First-principles data

We ran Hartree-Fock on La2OSe2 (Cmcm) and found that its lowest photon energy hν with α ≥ 10 μm⁻¹ is 8.524 eV, its reflectance at 589 nm is 12.29 %, its n(589 nm) is 2.079, its 589 nm extinction coefficient is 0.000, its n(193 nm) is 2.360 and its 193 nm extinction coefficient is 0.000. When In₂S₃ (Cc) is calculated with TASK, the lowest photon energy hν with α ≥ 10 μm⁻¹ is 3.829 eV, the reflectance at 589 nm is 15.52 %, the n(589 nm) is 2.300, the 589 nm extinction coefficient is 0.000, the n(193 nm) is 2.365 and the 193 nm extinction coefficient is 1.317. Measurements on In2S3 (γ, P-3m1) find a refractive index of 2.84 (300 K, Sb-doped). When IrP₂ (P2₁/c) is calculated with evGW0@r2SCAN, the lowest photon energy hν with α ≥ 10 μm⁻¹ is 2.429 eV, the reflectance at 589 nm is 39.05 %, the n(589 nm) is 4.330, the 589 nm extinction coefficient is 0.059, the n(193 nm) is 2.377 and the 193 nm extinction coefficient is 2.703. When B₂CSe (I4̄2d) is calculated with DD-r2SCANH, the lowest photon energy hν with α ≥ 10 μm⁻¹ is 4.747 eV, the reflectance at 589 nm is 23.41 %, the n(589 nm) is 2.874, the 589 nm extinction coefficient is 0.001, the n(193 nm) is 4.631 and the 193 nm extinction coefficient is 2.009. We ran r2SCAN+rVV10 on cotunnite HfO2 (Pnma) and found that its lowest photon energy hν with α ≥ 10 μm⁻¹ is 5.684 eV, its reflectance at 589 nm is 15.85 %, its n(589 nm) is 2.323, its 589 nm extinction coefficient is 0.000, its n(193 nm) is 3.262 and its 193 nm extinction coefficient is 0.552. In experiments on HfO2 (phase not stated), the refractive index is 1.95 (infrared). We ran HSE06 on TlLaIn2Cl6 (R3) and found that its lowest photon energy hν with α ≥ 10 μm⁻¹ is 4.661 eV, its reflectance at 589 nm is 11.03 %, its n(589 nm) is 1.994, its 589 nm extinction coefficient is 0.000, its n(193 nm) is 2.576 and its 193 nm extinction coefficient is 0.803. When CsTl₃K₄S₄ (Pm) is calculated with MN12-SX, the lowest photon energy hν with α ≥ 10 μm⁻¹ is 2.966 eV, the reflectance at 589 nm is 19.10 %, the n(589 nm) is 2.553, the 589 nm extinction coefficient is 0.001, the n(193 nm) is 1.051 and the 193 nm extinction coefficient is 1.090. When CaAg₂GeS₄ (I222) is calculated with PBEsol, the lowest photon energy hν with α ≥ 10 μm⁻¹ is 2.164 eV, the reflectance at 589 nm is 31.58 %, the n(589 nm) is 3.527, the 589 nm extinction coefficient is 0.355, the n(193 nm) is 1.956 and the 193 nm extinction coefficient is 1.908. When Fe2Si3Ge5As3P5 (P1) is calculated with HLE16, the lowest photon energy hν with α ≥ 10 μm⁻¹ is 1.574 eV, the reflectance at 589 nm is 48.22 %, the n(589 nm) is 5.127, the 589 nm extinction coefficient is 1.436, the n(193 nm) is 1.350 and the 193 nm extinction coefficient is 2.879. When chalcopyrite CuGaS₂ (I4̄2d) is calculated with HSE06, the lowest photon energy hν with α ≥ 10 μm⁻¹ is 3.302 eV, the reflectance at 589 nm is 22.30 %, the n(589 nm) is 2.790, the 589 nm extinction coefficient is 0.003, the n(193 nm) is 2.783 and the 193 nm extinction coefficient is 0.967. In experiments on it, the refractive index is 2.67 (chalcopyrite). When ScAsO₄ (P2₁/c) is calculated with HSE06, the lowest photon energy hν with α ≥ 10 μm⁻¹ is 5.238 eV, the reflectance at 589 nm is 11.66 %, the n(589 nm) is 2.037, the 589 nm extinction coefficient is 0.000, the n(193 nm) is 2.403 and the 193 nm extinction coefficient is 0.559. When SiP (Pnnm) is calculated with SCAN, the lowest photon energy hν with α ≥ 10 μm⁻¹ is 1.938 eV, the reflectance at 589 nm is 39.19 %, the n(589 nm) is 4.188, the 589 nm extinction coefficient is 0.795, the n(193 nm) is 1.550 and the 193 nm extinction coefficient is 2.748.